* CaF2 (Fm-3m), fluorite-type structure, in shear on (001) along [110], other stresses relaxed: DFT-PBEsol (remark: not checked against measurements; in r2SCAN an instability sets in before the peak) critical engineering shear strain at the stress peak 24.5 %
* hexagonal Ru (P63/mmc), in shear on (11-22) along [11-2-3], other stresses relaxed: DFT-r2SCAN (remark: not checked against measurements) critical engineering shear strain at the stress peak 17.5 %
* Al (Fm-3m), in shear on (111) along [11-2], other stresses relaxed: DFT-r2SCAN (remark: not checked against measurements; in r2SCAN an instability sets in before the peak) critical engineering shear strain at the stress peak 19 %
* cubic Cu (Fm-3m), in shear on (001) along [110], other stresses relaxed: DFT-r2SCAN (remark: not checked against measurements; in r2SCAN an instability sets in before the peak) critical engineering shear strain at the stress peak 21 %
* cubic TaN (Fm-3m), in shear on (110) along [1-10], other stresses relaxed: DFT-r2SCAN (remark: not checked against measurements; in r2SCAN the structure is unstable, or nearly so, even before it's strained; earlier instabilities weren't tested) critical engineering shear strain at the stress peak 13 %
* tetragonal BaTiO3 (P4mm), tetragonal perovskite structure, in shear on (010) along [100], other stresses relaxed: RPBE (remark: not checked against measurements; in r2SCAN the structure is unstable, or nearly so, even before it's strained; earlier instabilities weren't tested) critical engineering shear strain at the stress peak 24.5 %
* TiSi2 (Fddd), C54 structure, axes b < a < c, in shear on (011) along [01-1], other stresses relaxed: DFT-r2SCAN (remark: not checked against measurements; in r2SCAN an instability sets in before the peak) critical engineering shear strain at the stress peak 24.5 %
* Mo (Im-3m), in shear on (001) along [100], other stresses relaxed: DFT-r2SCAN (remark: not checked against measurements) critical engineering shear strain at the stress peak 24.5 %
* hexagonal Si3N4 (P63/m), β-Si3N4-type structure, in shear on (01-10) along [0001], other stresses relaxed: RPBE (remark: not checked against measurements) critical engineering shear strain at the stress peak 23.5 %
* monoclinic HfO2 (P21/c), baddeleyite structure, axes a < b < c, β = 100°, in shear on (011) along [-100], other stresses relaxed: DFT-PBEsol (remark: not checked against measurements; the functionals may not fail in the same way) critical engineering shear strain at the stress peak 16.9 %
* SiO2 (P3121), α-quartz structure, in shear on (01-11) along [-12-1-3], other stresses relaxed: RPBE (remark: not checked against measurements; another distortion may set in much earlier; the indices depend on the axes' setting, which may be turned 180° about c from the usual one; the crystal gives way abruptly) critical engineering shear strain at the stress peak 33.2 %
* cubic BN (F-43m), in shear on (111) along [1-10], other stresses relaxed: RPBE (remark: not checked against measurements; the crystal gives way abruptly) critical engineering shear strain at the stress peak 29.8 %
* cubic Ge (Fd-3m), in shear on (110) along [001], other stresses relaxed: RPBE (remark: not checked against measurements) critical engineering shear strain at the stress peak 26.3 %
* cubic AlAs (F-43m), in shear on (111) along [11-2], other stresses relaxed: DFT-r2SCAN (remark: not checked against measurements; another distortion may set in much earlier) critical engineering shear strain at the stress peak 42 %
* hexagonal WC (P-6m2), WC-type structure, in shear on (10-10) along [-12-10], other stresses relaxed: DFT-r2SCAN (remark: not checked against measurements) critical engineering shear strain at the stress peak 28 %
* cubic W (Im-3m), in shear on (110) along [1-10], other stresses relaxed: DFT-r2SCAN (remark: not checked against measurements) critical engineering shear strain at the stress peak 15.8 %